Calculated properties

the gas-phase reaction TiI4 → TiI3 + I
functional: a collision-limit estimate on ωB97M-V//PBE0-D3(BJ)
remark: not checked against measurements; unsure, as CCSD(T) disagrees
log10 of an upper bound on the high-pressure rate constant in s⁻¹ at 200 °C: -3.3
log10 of an upper bound on the high-pressure rate constant in s⁻¹ at 300 °C: 0.4
log10 of an upper bound on the high-pressure rate constant in s⁻¹ at 400 °C: 3.0

α-cristobalite SiO2(101) with 4.9 single silanols per nm², N atom (in C6H19GaHfN3O2; bonded to 2 C and Hf; one of 3 alike) of the adsorbed product of the step Ga-O-H* + Hf(NMe2)4 → Ga-O-Hf(NMe2)3* + HNMe2 (earlier: GaMe3 binds at O-H and loses Me as CH4, then H2O replaces the grafted group's Me with OH, releasing CH4 (twice)), coverage 0.61 per nm²
functional: r2SCAN on r2SCAN+rVV10 geometries
remark: the product may have lower forms
net Bader charge of the nitrogen atom in the ground state: -1.31 e
Bader charge of N with the core hole (hole charge included): -1.20 e
screening electrons gained by the adsorbate with the core hole (Bader count, which overstates charge transfer): 0.07
full span of initial-state N 1s XPS shifts within the set of like atoms (highest − lowest): 0.21 eV

amorphous InGaZnO4 of low density (4.75 g/cm³), In atom (bonded to 5 O; 3.43 Å from the defect) at an O vacancy holding one H (charge -1; as H on metal; the missing O was bonded to 2 In and 1 Ga; nearest metals Ga at 1.6 Å, In at 2.3 Å, Ga at 3.3 Å, In at 3.6 Å and In at 3.7 Å)
functional: DFT (r2SCAN)
remark: such values missed their lab check, which had only other elements; a learned potential made the glass; metals trap two of the electrons, and in HSE06 such forms are almost never as stable as charge +1
C_Q (e²qQ/h) of ¹¹⁵In: 79 MHz
asymmetry η_Q of the quadrupole coupling tensor: 0.36

the gas-phase ion-pair formation e⁻ + AlCl(OMe) → AlCl⁻ + OCH3⁺ (rearranged) + e⁻
functional: CCSD(T)//ωB97X-D3(BJ)
remark: not checked against measurements
minimum energy thermochemically required for the reaction at 0 K: 9.85 eV

cyclo-CCCHCHCHCH adsorbed on Mo(110)
functional: RPBE//rev-vdW-DF2
remark: the same calculation in rev-vdW-DF2 missed its lab check
energy of formation from CH4(g) and H2(g): 6.68 eV

silicon in Fd-3m, Si knock-on, single 14.3 eV recoil along [1 0.47 0.85] in a 144-atom cell at 0 K, 4-fold Si coordination, launched 16° from the vector to a bonded neighbour, initial line of flight passing 0.7 Å from the Si atom 2.3 Å ahead
functional: r2SCAN molecular dynamics
instantaneous KE of the primary recoil (t = 37.02 fs): 1.00 eV
instantaneous KE of the primary recoil (t = 54.63 fs): 0.32 eV
instantaneous KE of the primary recoil (t = 86.34 fs): 0.02 eV

monoclinic HfO2 in P21/c, S on O's site next to interstitial O, charge -2, on the O site with 3 Hf at 2.04 to 2.14 Å
functional: DFT (r2SCAN)
remark: such values missed their lab check
O 1s initial-state CLS (binding-energy scale, perfect-crystal reference) of one atom at a distance of 1.4 Å from the defect centre: -1.22 eV
O 1s initial-state CLS (binding-energy scale, perfect-crystal reference) of one atom at a distance of 2.5 Å from the defect centre: -0.61 eV
O 1s initial-state CLS (binding-energy scale, perfect-crystal reference) of one atom at a distance of 2.7 Å from the defect centre: -0.31 eV
O 1s initial-state CLS (binding-energy scale, perfect-crystal reference) of one atom at a distance of 2.8 Å from the defect centre: -0.26 eV
O 1s initial-state CLS (binding-energy scale, perfect-crystal reference) of one atom at a distance of 3.1 Å from the defect centre: -0.63 eV
O 1s initial-state CLS (binding-energy scale, perfect-crystal reference) of one atom at a distance of 3.2 Å from the defect centre: -0.75 eV

first transition state in the aqueous cleavage of the In-O bond of In(OH)2(H2O)-OGa(OH)2(H2O) (a cluster model of an oxide of In, Ga, Zn or Sn, such as IGZO or ITO) by HF, 3 further explicit waters, etchant at 1 mol/L, a path on which the metal first binds the new group; at this point: In-F forms and In-O breaks
functional: B3LYP-D4/C-PCM
distance between the central In and the leaving O: 2.165 Å
imaginary frequency (absolute value): 118 cm-1
bond-forming In–F distance: 2.601 Å
angle of the bond being formed to the leaving-group bond: 82 degrees

gas-phase reaction Y(tBu)Cl2 → YCl2 + tBu
functional: a collision-limit estimate on r2SCAN-D4//PBE0-D3(BJ)
remark: not checked against measurements
log10 of an upper bound on the high-pressure rate constant in s⁻¹ at 200 °C: -5.5
log10 of an upper bound on the high-pressure rate constant in s⁻¹ at 300 °C: -1.2
log10 of an upper bound on the high-pressure rate constant in s⁻¹ at 400 °C: 1.8

bare W(110), inhibitor layer of 1,3-diisopropylimidazol-2-ylidene (bound by IiPr → C9H15N2* + ½ H2), 1.48 nm² cell
functional: RPBE//r2SCAN+rVV10
remark: r2SCAN+rVV10 missed its lab check on layers' densities and losses
differential reaction energy per molecule between coverages of 0 and 0.7 nm⁻²: -0.90 eV
differential reaction energy per molecule between coverages of 0.7 and 1.3 nm⁻²: -0.52 eV
differential reaction energy per molecule between coverages of 1.3 and 2 nm⁻²: 2.02 eV

RuCl* + H* → Ru* + HCl* on Ru(0001)
functional: r2SCAN+rVV10//rev-vdW-DF2
remark: the same calculation in rev-vdW-DF2 missed its lab check; probably too high; only an estimate, as no saddle converged
ΔE‡ from the separately adsorbed reactants: 2.15 eV

H at an interstitial site in amorphous Ga-Zn oxide (Ga:Zn = 1:2 at. ratio), Δμ = 0 relative to ½H2, E_F = CBM, sample 3 with 156 atoms
functional: HSE06 (relaxed in HSE06)
remark: a learned potential made the glass; not checked against measurements
min. E_f over sites (charge state +1): -0.80 eV
E_form at the most stable site (q = -1, hydride only for q = -1): 0.16 eV

amorphous 2:3:1 indium-gallium-zinc oxide, O vacancy holding one H (charge 0; as H on metal; the missing O was bonded to 1 In and 2 Ga; nearest metals Ga at 1.9 Å, In at 1.9 Å, Ga at 2.1 Å, Ga at 3.1 Å and Ga at 3.6 Å)
functional: LAK on r2SCAN geometries
remark: not checked against measurements; a learned potential made the glass; this form is never the stable one in HSE06
overall ESR hyperfine broadening from In, Ga and H nuclei (standard deviation σ): 146.4 mT
square root of the second central moment of the full EPR spectrum due to In, Ga and H hyperfine interactions without the nucleus contributing most: 80.1 mT
spin participation ratio (as a fraction of a cell of about 170 atoms): 0.045

aqueous conversion of [Sr(C2H6O7P2)(H2O)5] (dodecahedral, singlet, ligand bound by 1 alcohol OH and 2 phosphoryl O, protonated at coordinated alcohol O and phosphoryl O ×2) to [Sr(C2H6O7P2)(H2O)6] (capped square antiprismatic, singlet, ligand bound by 1 alcohol OH, 1 phosphoryl O and 1 phosphoryl OH, protonated at coordinated alcohol O, coordinated phosphoryl O and phosphoryl O), balanced by liquid water; ligand, in any protonation state: 1-hydroxyethane-1,1-diphosphonate
functional: ωB97M-V/SMD//B3LYP-D4 with 12 explicit outer waters and a learned potential's vibrations
remark: not checked against measurements; unsure by about 10 kJ/mol
change in standard Gibbs free energy at 25 °C: 32.0 kJ/mol

the bcc Mo(110) / 7 atomic planes of bcc W(110) / bcc Mo(110) junction, listed from the bottom up, strained by up to 0.4%, close-packed rows parallel
functional: DFT (r2SCAN)
remark: an idealized interface
lower molybdenum net Bader charge per unit area: 0.7 e/nm²
Bader net charge per nm² of interface, W: -1.4 e/nm²
areal Bader charge density of the top Mo: 0.7 e/nm²

the gas-phase dissociative ionization e⁻ + SiMeBr3 → SiMeBr2 + Br⁺ + 2 e⁻
functional: PBE0-D3(BJ)//ωB97X-D3(BJ)
remark: not checked against measurements
minimum energy thermochemically required for the reaction at 0 K: 15.63 eV